Simulation summary

DFT-PBEsol predicts that V on C's site in C (space group Fd-3m) (charge -1, 2 unpaired electrons) (remark: from a small supercell, whose images affect the defect strongly) has a V-C bond length (4 nearest C atoms) of 1.81 Å and a stretching force constant between vanadium and each of its 4 nearest carbon atoms of 28.3 eV/Å².